First-principles data

NbS2Br2 (space group P-1) was studied in SevenNet-l3i5+D3(BJ) (machine-learned potential), where its average volume per atom equals 23.9 Å³/atom.
nickel(II) orthosilicate (space group Fd-3m) (+1.6% biaxial strain in the (110) plane) was studied in rigid-ion Morse (force field), where its min. optical phonon freq. at Γ (imag. as negative) equals 143.2 1/cm.